According to AFQMC, POF (P1) has an energy of cohesion of 4.369 eV/atom.
At the AFQMC level, ordered Al₀.₅Ga₀.₅O (Cc) shows an energy of cohesion of 5.254 eV/atom.
At the AFQMC level, AlGeP (P3m1) shows an energy of cohesion of 4.163 eV/atom.
According to AFQMC, RbBrF2 (R-3m) has an energy of cohesion of 2.786 eV/atom.
At the AFQMC level, AgCNS (R3m) shows an energy of cohesion of 4.313 eV/atom.
At the AFQMC level, AlBN₂ (Pmn2₁) shows an energy of cohesion of 5.995 eV/atom.
At the AFQMC level, BePbN₂ (I-42d) shows an energy of cohesion of 4.167 eV/atom.
At the AFQMC level, BaMgTe₂ (Cm) shows an energy of cohesion of 3.523 eV/atom.
At the AFQMC level, Sr₂CN₂F₂ (P-3m1) shows an energy of cohesion of 5.505 eV/atom.
At the AFQMC level, BP (boron phosphide) (P6₃/mmc) shows an energy of cohesion of 4.800 eV/atom. Measurements on BP (F-43m) find a cohesive energy of 229 kcal/mol, or 4.97 eV per atom (four-coordinate structure).
According to AFQMC, RbKS₅ (Cm) has an energy of cohesion of 3.093 eV/atom.
According to AFQMC, SeO2 (C2/c) has an energy of cohesion of 3.278 eV/atom.
At the AFQMC level, ordered ZnGe₀.₅Si₀.₅N₂ (I-4) shows an energy of cohesion of 4.523 eV/atom.
According to AFQMC, CaTlSeBr (R3m) has an energy of cohesion of 3.663 eV/atom.
At the AFQMC level, BeB₂C₂ (Pnnm) shows an energy of cohesion of 6.096 eV/atom.
According to AFQMC, CaCsSCl (R3m) has an energy of cohesion of 3.939 eV/atom.